Relaxed structures from a DFT study of Cr on In's site in InP (F-43m)

They can include metastable forms and reference structures, such as a clean host or a free molecule. Learned potentials proposed many of the starting structures, and made any amorphous part.

A periodic cell (CrIn127P128, charge +1, net moment 2 μB), relaxed in HSE06:
256
Lattice="-11.8044 11.8044 11.8044 11.8044 -11.8044 11.8044 11.8044 11.8044 -11.8044" pbc="T T T"
In 11.782 8.877 -8.877
In 8.877 11.782 -8.877
P 7.376 7.376 -7.376
P 13.274 7.405 -7.405
P 10.332 10.331 -7.373
P 7.405 13.274 -7.406
In 5.898 5.898 -5.898
In 11.801 5.916 -5.916
In 8.848 8.848 -5.898
In 5.916 11.801 -5.916
P 7.371 4.422 -4.422
P 13.279 4.438 -4.438
P 4.422 7.371 -4.422
P 10.328 7.378 -4.426
P 7.378 10.328 -4.426
P 4.438 13.279 -4.438
In 11.804 2.958 -2.958
In 17.702 2.956 -2.955
In 8.85 5.899 -2.95
In 14.754 5.905 -2.954
In 5.899 8.85 -2.95
In 2.958 11.805 -2.958
In 5.905 14.755 -2.954
In 2.956 17.702 -2.956
In 5.898 2.945 -2.945
In 2.945 5.898 -2.945
In 11.803 8.852 -2.947
In 8.852 11.803 -2.947
P 7.382 1.476 -1.475
P 13.277 1.479 -1.479
P 19.177 1.473 -1.472
P 4.399 4.399 -1.469
P 10.33 4.428 -1.477
P 16.23 4.426 -1.476
P 1.476 7.383 -1.476
P 7.366 7.367 -1.475
P 13.281 7.377 -1.474
P 4.428 10.33 -1.477
P 10.325 10.326 -1.473
P 1.479 13.277 -1.479
P 7.377 13.281 -1.475
P 4.426 16.231 -1.476
P 1.472 19.177 -1.472
P 1.365 1.367 -1.366
Cr 0 0 0
In 5.914 0 0
In 11.804 0 0
In 17.694 0 0
In 2.927 2.928 0.023
In 8.858 2.952 0.001
In 14.751 2.952 -0.001
In 0 5.915 0
In 5.888 5.888 0.004
In 11.804 5.902 0
In 8.846 8.847 0
In 2.952 8.858 0.001
In 0 11.804 0
In 5.902 11.804 0
In 2.952 14.751 -0.001
In 0 17.694 0
P 1.366 -1.366 1.366
P -1.366 1.366 1.367
P 7.382 -1.475 1.476
P 13.277 -1.479 1.479
P 19.177 -1.473 1.473
P 4.431 1.473 1.473
P 10.332 1.479 1.479
P 16.226 1.475 1.476
P 1.473 4.432 1.473
P 7.378 4.427 1.476
P 13.279 4.428 1.477
P -1.476 7.382 1.476
P 4.426 7.379 1.476
P 10.327 7.377 1.475
P 1.479 10.332 1.479
P 7.376 10.328 1.475
P -1.479 13.277 1.479
P 4.428 13.279 1.477
P 1.476 16.226 1.476
P -1.473 19.177 1.473
In 5.898 -2.945 2.945
In 2.927 0.022 2.927
In 0.022 2.928 2.928
In 17.71 2.945 2.945
In -2.945 5.899 2.945
In 11.805 8.852 2.947
In 8.852 11.806 2.947
In 2.945 17.71 2.945
In 11.804 -2.958 2.958
In 17.702 -2.956 2.956
In 8.858 0.001 2.952
In 14.751 -0.001 2.952
In 5.907 2.956 2.956
In 11.804 2.958 2.958
In 2.956 5.907 2.956
In 8.854 5.905 2.955
In 14.758 5.899 2.951
In 0.001 8.858 2.952
In 5.905 8.855 2.954
In -2.958 11.805 2.958
In 2.958 11.804 2.958
In -0.001 14.751 2.952
In 5.899 14.759 2.95
In -2.956 17.702 2.956
P 7.371 -4.422 4.423
P 13.279 -4.438 4.438
P 4.398 -1.469 4.399
P 10.33 -1.477 4.428
P 16.23 -1.476 4.426
P 1.473 1.473 4.431
P 7.378 1.476 4.427
P 13.279 1.477 4.428
P -1.47 4.399 4.399
P 4.428 4.429 4.429
P 10.33 4.438 4.438
P 16.237 4.422 4.422
P -4.423 7.371 4.423
P 1.476 7.378 4.427
P 7.382 7.382 4.433
P 13.28 7.378 4.427
P -1.477 10.33 4.428
P 4.438 10.33 4.438
P 10.328 10.329 4.422
P -4.438 13.279 4.438
P 1.477 13.279 4.428
P 7.378 13.281 4.426
P -1.476 16.23 4.427
P 4.422 16.237 4.423
In 5.898 -5.898 5.898
In 11.801 -5.916 5.916
In 8.85 -2.95 5.899
In 14.754 -2.954 5.905
In 2.945 -2.945 5.898
In 0 0 5.914
In 5.888 0.003 5.888
In 11.804 0 5.902
In -2.945 2.945 5.898
In 2.956 2.956 5.907
In 8.854 2.954 5.905
In 14.758 2.95 5.899
In -5.899 5.898 5.898
In 0.003 5.888 5.888
In 5.906 5.906 5.906
In 11.807 5.916 5.917
In -2.951 8.85 5.9
In 2.954 8.854 5.905
In 8.859 8.859 5.907
In -5.917 11.801 5.916
In 0 11.804 5.902
In 5.916 11.808 5.917
In -2.955 14.754 5.906
In 2.95 14.758 5.9
P 7.376 -7.376 7.376
P 13.274 -7.405 7.406
P 4.422 -4.422 7.371
P 10.328 -4.426 7.378
P 1.476 -1.476 7.382
P 7.366 -1.475 7.367
P 13.281 -1.475 7.377
P -1.476 1.476 7.382
P 4.426 1.476 7.378
P 10.327 1.474 7.377
P -4.422 4.422 7.371
P 1.476 4.426 7.378
P 7.382 4.433 7.382
P 13.28 4.426 7.378
P -7.376 7.376 7.376
P -1.475 7.366 7.367
P 4.433 7.382 7.382
P 10.334 7.405 7.406
P -4.427 10.328 7.378
P 1.474 10.327 7.377
P 7.405 10.335 7.406
P -7.406 13.274 7.406
P -1.475 13.281 7.377
P 4.426 13.28 7.379
In 8.848 -5.898 8.849
In 8.846 0 8.847
In -5.898 8.848 8.848
In -0.001 8.847 8.847
In 11.782 -8.876 8.877
In 5.899 -2.95 8.85
In 11.803 -2.946 8.852
In 2.952 0.001 8.858
In 11.805 2.947 8.852
In 0.001 2.952 8.858
In 5.905 2.954 8.854
In -2.951 5.899 8.85
In 2.954 5.905 8.854
In 8.859 5.906 8.859
In 5.906 8.859 8.86
In 11.826 8.877 8.877
In -8.877 11.782 8.877
In -2.947 11.803 8.853
In 2.946 11.805 8.852
In 8.876 11.827 8.877
P 10.331 -7.373 10.332
P 7.378 -4.426 10.329
P 4.428 -1.477 10.33
P 10.325 -1.473 10.326
P 1.479 1.479 10.332
P 7.376 1.474 10.328
P -1.477 4.428 10.33
P 4.438 4.438 10.33
P 10.328 4.422 10.329
P -4.427 7.378 10.328
P 1.474 7.376 10.328
P 7.405 7.405 10.335
P -7.373 10.332 10.332
P -1.473 10.326 10.326
P 4.422 10.329 10.329
P 10.437 10.438 10.439
In 8.877 -8.877 11.783
In 5.916 -5.916 11.801
In 2.958 -2.958 11.805
In 8.852 -2.946 11.803
In 0 0 11.805
In 5.902 0 11.805
In 8.852 2.946 11.806
In -2.958 2.958 11.805
In 2.957 2.958 11.804
In -5.916 5.916 11.801
In 0 5.902 11.805
In 5.916 5.916 11.808
In -8.876 8.876 11.782
In -2.947 8.852 11.804
In 2.946 8.852 11.806
In 8.876 8.876 11.827
P 7.406 -7.406 13.275
P 4.438 -4.438 13.279
P 1.479 -1.479 13.277
P 7.376 -1.475 13.282
P -1.479 1.479 13.277
P 4.427 1.477 13.279
P -4.438 4.438 13.279
P 1.477 4.428 13.279
P 7.378 4.426 13.281
P -7.405 7.405 13.275
P -1.475 7.377 13.282
P 4.426 7.378 13.281
In 5.905 -2.954 14.755
In 2.952 -0.001 14.751
In -0.001 2.952 14.751
In 5.899 2.95 14.759
In -2.955 5.905 14.755
In 2.95 5.899 14.759
P 4.426 -1.476 16.231
P 1.475 1.476 16.227
P -1.476 4.426 16.231
P 4.422 4.422 16.238
In 2.955 -2.956 17.702
In -0.001 0 17.694
In 2.945 2.945 17.711
In -2.956 2.956 17.702
P 1.472 -1.473 19.178
P -1.473 1.473 19.178

A periodic cell (CrIn127P128, net moment 3 μB), relaxed in HSE06:
256
Lattice="-11.8044 11.8044 11.8044 11.8044 -11.8044 11.8044 11.8044 11.8044 -11.8044" pbc="T T T"
P 10.329 10.33 -7.391
In 5.901 5.901 -5.9
In 8.855 8.855 -5.912
P 7.381 4.428 -4.427
P 13.278 4.44 -4.439
P 4.428 7.381 -4.427
P 10.331 7.383 -4.434
P 7.382 10.331 -4.434
P 4.44 13.278 -4.439
In 11.806 2.96 -2.958
In 8.858 5.906 -2.955
In 14.756 5.907 -2.956
In 5.906 8.858 -2.955
In 11.806 8.856 -2.955
In 2.96 11.806 -2.958
In 8.856 11.807 -2.955
In 5.907 14.756 -2.956
In 17.708 2.95 -2.947
In 5.907 2.954 -2.949
In 2.954 5.907 -2.949
In 2.95 17.708 -2.947
P 7.384 1.478 -1.475
P 13.277 1.481 -1.478
P 19.18 1.469 -1.471
P 10.332 4.432 -1.477
P 16.23 4.429 -1.477
P 4.45 4.45 -1.479
P 1.477 7.384 -1.475
P 7.388 7.388 -1.479
P 13.281 7.38 -1.477
P 4.432 10.332 -1.476
P 10.332 10.332 -1.477
P 1.481 13.277 -1.478
P 7.38 13.281 -1.477
P 4.428 16.23 -1.477
P 1.469 19.18 -1.471
P 1.464 1.464 -1.343
In 5.908 0.004 0.002
In 11.804 0 -0.002
In 2.987 2.987 0.005
In 8.857 2.955 0
In 14.753 2.955 0.001
In 0.004 5.908 0.002
In 5.918 5.918 0.004
In 11.806 5.907 0.002
In 2.955 8.858 0
In 8.86 8.86 0.003
In 0 11.804 -0.002
In 5.907 11.806 0.002
In 2.955 14.753 0.001
P 1.359 -1.36 1.358
P -1.36 1.36 1.359
P 7.381 -1.476 1.474
P 13.277 -1.479 1.477
P 4.44 1.488 1.473
P 10.332 1.479 1.477
P 16.227 1.476 1.474
P 1.488 4.44 1.474
P 7.385 4.433 1.478
P 13.28 4.432 1.48
P -1.477 7.381 1.474
P 4.433 7.385 1.478
P 10.332 7.383 1.48
P 1.478 10.332 1.477
P 7.382 10.333 1.48
P -1.479 13.277 1.477
P 4.432 13.28 1.48
P 1.476 16.227 1.474
In 5.893 -2.945 2.944
In 2.912 0.011 2.892
In 8.856 -0.001 2.95
In 14.752 0.001 2.95
In 20.696 -0.011 2.892
In 0.011 2.913 2.892
In 17.715 2.946 2.944
In -2.946 5.894 2.944
In -0.001 8.856 2.95
In 0.001 14.752 2.95
In 2.945 17.715 2.944
In -0.012 20.696 2.892
In 11.804 -2.957 2.956
In 17.698 -2.956 2.955
In 5.911 2.956 2.955
In 11.804 2.957 2.956
In 2.956 5.911 2.955
In 8.858 5.907 2.957
In 14.757 5.905 2.958
In 5.907 8.858 2.957
In 11.806 8.856 2.959
In -2.957 11.805 2.956
In 2.957 11.804 2.956
In 8.856 11.807 2.959
In 5.905 14.757 2.958
In -2.956 17.698 2.955
P 7.37 -4.423 4.422
P 13.276 -4.435 4.438
P 4.396 -1.462 4.388
P 10.329 -1.477 4.428
P 16.227 -1.474 4.426
P 1.475 1.475 4.413
P 7.381 1.474 4.426
P 13.279 1.477 4.428
P 19.212 1.462 4.388
P -1.462 4.396 4.388
P 4.429 4.43 4.426
P 10.332 4.435 4.438
P 16.238 4.423 4.422
P -4.423 7.37 4.422
P 1.474 7.381 4.426
P 7.381 7.382 4.434
P 13.283 7.383 4.438
P -1.477 10.329 4.428
P 4.434 10.332 4.438
P 10.332 10.332 4.437
P -4.435 13.277 4.438
P 1.477 13.279 4.428
P 7.383 13.283 4.439
P -1.475 16.227 4.426
P 4.423 16.239 4.422
P 1.462 19.213 4.388
In 5.901 -5.901 5.901
In 11.803 -5.914 5.919
In 8.849 -2.951 5.9
In 14.754 -2.95 5.904
In 2.944 -2.944 5.882
In 0 0 5.89
In 5.883 -0.001 5.881
In 11.804 0 5.902
In 17.725 0.001 5.881
In -2.944 2.944 5.882
In 2.949 2.949 5.892
In 8.854 2.95 5.904
In 14.759 2.951 5.9
In -5.901 5.901 5.901
In -0.001 5.884 5.881
In 5.903 5.903 5.904
In 11.805 5.914 5.919
In -2.952 8.849 5.9
In 2.95 8.855 5.904
In 8.856 8.856 5.914
In -5.914 11.804 5.919
In 0 11.804 5.902
In 5.913 11.805 5.919
In -2.95 14.754 5.904
In 2.951 14.76 5.9
In 0.001 17.725 5.881
P 7.376 -7.377 7.382
P 13.278 -7.393 7.402
P 4.419 -4.42 7.365
P 10.326 -4.426 7.38
P 1.474 -1.474 7.37
P 7.364 -1.474 7.365
P 13.28 -1.474 7.379
P -1.474 1.474 7.37
P 4.422 1.473 7.371
P 10.328 1.474 7.379
P -4.42 4.42 7.366
P 1.473 4.422 7.371
P 7.376 4.424 7.377
P 13.282 4.426 7.38
P -7.377 7.377 7.382
P -1.474 7.364 7.365
P 4.423 7.376 7.377
P 10.33 7.393 7.402
P -4.426 10.326 7.38
P 1.473 10.329 7.379
P 7.393 10.33 7.402
P -7.393 13.279 7.402
P -1.474 13.28 7.379
P 4.425 13.283 7.38
In 5.897 -2.951 8.848
In 2.948 -0.002 8.85
In 8.844 -0.002 8.846
In -0.002 2.948 8.85
In 5.898 2.947 8.85
In -2.952 5.897 8.848
In 2.946 5.898 8.85
In -0.002 8.844 8.847
In 11.826 -8.879 8.904
In 8.854 -5.904 8.857
In 11.803 -2.948 8.854
In 11.806 2.948 8.854
In 8.85 5.897 8.855
In -5.904 8.854 8.857
In 5.897 8.851 8.855
In 11.783 8.879 8.904
In -8.879 11.826 8.904
In -2.948 11.803 8.854
In 2.948 11.806 8.854
In 8.879 11.783 8.904
P 10.335 -7.376 10.333
P 7.376 -4.426 10.327
P 4.424 -1.477 10.328
P 10.323 -1.473 10.327
P 1.472 1.472 10.327
P 7.372 1.472 10.328
P -1.477 4.424 10.328
P 4.416 4.416 10.326
P 10.327 4.42 10.329
P -4.426 7.376 10.327
P 1.472 7.373 10.328
P 7.354 7.354 10.325
P -7.376 10.335 10.333
P -1.473 10.323 10.327
P 4.42 10.327 10.329
P 10.34 10.34 10.462
In 8.894 -8.894 11.796
In 5.917 -5.917 11.804
In 2.956 -2.956 11.807
In 8.849 -2.949 11.805
In 0 0 11.808
In 5.897 -0.002 11.806
In 2.944 2.944 11.807
In 8.849 2.947 11.805
In -2.956 2.956 11.807
In -5.917 5.917 11.804
In -0.002 5.898 11.806
In 5.886 5.886 11.808
In 11.8 5.896 11.806
In -2.949 8.849 11.805
In 2.947 8.849 11.805
In 8.817 8.817 11.809
In -8.894 8.894 11.796
In 5.896 11.8 11.806
P 7.406 -7.407 13.269
P 4.436 -4.436 13.28
P 1.478 -1.478 13.283
P 7.372 -1.476 13.284
P -1.478 1.478 13.283
P 4.422 1.472 13.284
P -4.436 4.436 13.28
P 1.472 4.422 13.284
P 7.371 4.419 13.283
P -7.407 7.407 13.269
P -1.476 7.372 13.284
P 4.419 7.372 13.283
P 10.316 7.364 13.278
P 7.364 10.317 13.278
In 5.899 -2.953 14.762
In 2.948 -0.002 14.764
In -0.002 2.948 14.764
In 5.897 2.946 14.762
In -2.953 5.899 14.762
In 2.946 5.897 14.762
P 4.421 -1.478 16.243
P 1.472 1.473 16.242
P -1.479 4.421 16.243
P 4.422 4.423 16.238
P 7.375 7.375 16.231
In 2.942 -2.942 17.731
In 0 0 17.726
In -2.942 2.942 17.731
In 2.948 2.949 17.718
P 1.467 -1.467 19.219
P -1.467 1.467 19.219
Cr 0 0 23.508

A periodic cell (CrIn127P128, charge -1, net moment 4 μB), relaxed in HSE06:
256
Lattice="-11.8044 11.8044 11.8044 11.8044 -11.8044 11.8044 11.8044 11.8044 -11.8044" pbc="T T T"
P 10.335 10.335 -7.427
In 5.905 5.905 -5.904
In 8.868 8.869 -5.937
P 7.381 4.429 -4.428
P 13.276 4.433 -4.435
P 4.429 7.381 -4.428
P 10.329 7.387 -4.443
P 7.386 10.329 -4.443
P 4.433 13.277 -4.435
In 5.902 2.955 -2.95
In 11.805 2.957 -2.954
In 2.954 5.902 -2.95
In 8.858 5.911 -2.961
In 14.752 5.907 -2.957
In 5.911 8.858 -2.961
In 11.805 8.859 -2.966
In 2.957 11.805 -2.954
In 8.859 11.806 -2.966
In 5.907 14.753 -2.957
In 17.706 2.948 -2.945
In 2.948 17.706 -2.945
P 7.381 1.478 -1.474
P 13.278 1.48 -1.475
P 19.175 1.482 -1.471
P 4.448 4.449 -1.476
P 10.33 4.435 -1.478
P 16.225 4.433 -1.478
P 1.478 7.381 -1.474
P 7.389 7.39 -1.479
P 13.276 7.385 -1.481
P 4.434 10.33 -1.478
P 10.333 10.333 -1.482
P 1.479 13.278 -1.475
P 7.384 13.276 -1.481
P 4.433 16.225 -1.478
P 1.482 19.175 -1.471
P 1.457 1.457 -1.357
Cr 0 -0.001 0
In 5.899 0 0
In 11.804 0 0
In 17.709 0 0
In 2.966 2.966 -0.014
In 8.854 2.957 -0.002
In 14.754 2.957 0.002
In 0 5.899 0
In 5.916 5.916 0
In 11.804 5.91 0
In 2.957 8.854 -0.002
In 8.861 8.862 0.001
In 0 11.804 0
In 5.91 11.804 0
In 2.957 14.754 0.002
In 0 17.709 0
P 4.433 1.482 1.472
P 10.33 1.48 1.476
P 16.227 1.478 1.475
P 1.482 4.433 1.472
P 7.383 4.433 1.479
P 13.278 4.435 1.479
P 4.433 7.384 1.479
P 10.332 7.385 1.482
P 1.479 10.33 1.476
P 7.384 10.332 1.482
P 4.434 13.278 1.479
P 1.478 16.227 1.475
In 17.706 -2.948 2.946
In 2.916 -0.034 2.877
In 8.854 -0.001 2.948
In 14.755 0.001 2.948
In 20.691 0.035 2.878
In -0.035 2.916 2.877
In 5.902 2.948 2.946
In 2.948 5.902 2.946
In -0.001 8.854 2.948
In 0 14.755 2.948
In -2.949 17.706 2.946
In 0.034 20.691 2.878
In 11.803 2.957 2.955
In 17.706 2.955 2.951
In 8.856 5.907 2.958
In 14.75 5.911 2.961
In 5.907 8.856 2.958
In 11.803 8.859 2.966
In 2.957 11.803 2.955
In 8.859 11.803 2.966
In 5.911 14.75 2.961
In 2.954 17.706 2.951
P 7.381 -4.429 4.428
P 13.276 -4.433 4.435
P 4.414 -1.469 4.401
P 10.33 -1.476 4.426
P 16.227 -1.476 4.425
P 1.469 1.469 4.377
P 7.38 1.476 4.425
P 13.278 1.476 4.426
P 19.193 1.469 4.402
P -1.469 4.414 4.401
P 4.427 4.427 4.421
P 10.332 4.433 4.436
P 16.227 4.429 4.428
P -4.429 7.381 4.428
P 1.476 7.381 4.425
P 7.382 7.382 4.436
P 13.279 7.387 4.444
P -1.476 10.33 4.426
P 4.433 10.332 4.436
P 10.332 10.333 4.447
P -4.433 13.277 4.435
P 1.476 13.279 4.426
P 7.387 13.279 4.444
P -1.476 16.228 4.425
P 4.429 16.228 4.428
P 1.469 19.194 4.402
In 5.905 -5.905 5.905
In 11.808 -5.914 5.92
In 8.854 -2.952 5.903
In 14.755 -2.95 5.902
In 2.949 -2.95 5.88
In 0 0 5.862
In 5.89 -0.004 5.884
In 11.804 0 5.902
In 17.718 0.004 5.885
In -2.95 2.95 5.88
In 2.935 2.936 5.867
In 8.853 2.95 5.902
In 14.754 2.951 5.903
In -5.905 5.905 5.905
In -0.004 5.89 5.884
In 5.899 5.899 5.9
In 11.8 5.914 5.921
In -2.952 8.854 5.903
In 2.95 8.853 5.902
In 8.855 8.855 5.925
In -5.914 11.808 5.92
In 0 11.804 5.902
In 5.914 11.801 5.921
In -2.951 14.756 5.902
In 2.951 14.755 5.903
In 0.003 17.718 5.884
P 7.377 -7.377 7.384
P 13.273 -7.389 7.403
P 4.422 -4.422 7.369
P 10.328 -4.424 7.38
P 1.472 -1.472 7.358
P 7.371 -1.472 7.369
P 13.28 -1.474 7.379
P -1.472 1.472 7.357
P 4.417 1.475 7.361
P 10.328 1.474 7.379
P -4.423 4.422 7.369
P 1.475 4.418 7.361
P 7.375 4.424 7.377
P 13.28 4.423 7.38
P -7.377 7.377 7.384
P -1.473 7.371 7.369
P 4.423 7.375 7.377
P 10.335 7.39 7.404
P -4.424 10.328 7.38
P 1.474 10.328 7.379
P 7.39 10.336 7.404
P -7.39 13.273 7.403
P -1.475 13.28 7.379
P 4.423 13.28 7.38
In 5.897 -2.949 8.847
In 2.945 -0.001 8.839
In -0.002 2.945 8.839
In 5.893 2.946 8.844
In -2.949 5.897 8.847
In 2.946 5.893 8.844
In 11.839 -8.887 8.927
In 8.856 -5.902 8.859
In 11.805 -2.951 8.857
In 8.847 -0.001 8.85
In 11.803 2.95 8.857
In 8.85 5.902 8.855
In -0.001 8.847 8.85
In 5.902 8.85 8.855
In -5.902 8.856 8.859
In 11.77 8.888 8.928
In -8.887 11.839 8.927
In -2.951 11.805 8.857
In 2.95 11.804 8.857
In 8.887 11.771 8.928
P 10.322 -7.371 10.333
P 7.371 -4.421 10.326
P 4.419 -1.472 10.323
P 10.324 -1.474 10.329
P 1.471 1.472 10.322
P 7.369 1.474 10.326
P -1.472 4.42 10.323
P 4.414 4.415 10.325
P 10.326 4.423 10.33
P -4.421 7.371 10.326
P 1.474 7.37 10.326
P 7.356 7.356 10.329
P -7.371 10.322 10.333
P -1.474 10.325 10.329
P 4.423 10.326 10.33
P 10.347 10.347 10.45
In 8.838 -8.838 11.819
In 5.888 -5.888 11.805
In 8.847 -2.95 11.807
In 2.943 -2.943 11.804
In 0 0 11.805
In 5.894 0 11.805
In -2.943 2.943 11.804
In 2.943 2.943 11.805
In 8.847 2.95 11.803
In -5.888 5.888 11.804
In 0 5.894 11.805
In 5.888 5.888 11.805
In -8.838 8.838 11.819
In -2.95 8.847 11.807
In 2.95 8.847 11.803
In 8.838 8.838 11.791
P 10.346 -10.348 13.16
P -10.348 10.346 13.16
P 7.355 -7.356 13.28
P 4.414 -4.415 13.284
P 10.326 -4.423 13.279
P 1.471 -1.472 13.287
P 7.369 -1.474 13.283
P -1.472 1.471 13.287
P 4.419 1.472 13.286
P 10.324 1.474 13.28
P -4.415 4.414 13.284
P 1.472 4.42 13.286
P 7.371 4.42 13.283
P -7.356 7.356 13.28
P -1.474 7.37 13.283
P 4.42 7.371 13.283
P 10.322 7.371 13.277
P -4.423 10.326 13.279
P 1.474 10.325 13.28
P 7.371 10.323 13.277
In 8.849 -5.902 14.755
In 5.893 -2.946 14.766
In 2.945 0.001 14.771
In 8.847 0.001 14.759
In 0.001 2.945 14.771
In 5.897 2.948 14.762
In -2.946 5.893 14.766
In 2.948 5.897 14.762
In -5.902 8.85 14.755
In 0.001 8.847 14.759
P 4.417 -1.475 16.248
P -1.476 4.418 16.248
P 4.422 4.422 16.24
P 7.377 7.377 16.225
P 1.472 1.472 16.252
In 2.935 -2.936 17.742
In 0 0 17.747
In -2.936 2.936 17.742
In 2.949 2.95 17.729
P 1.469 -1.469 19.232
P -1.469 1.469 19.232
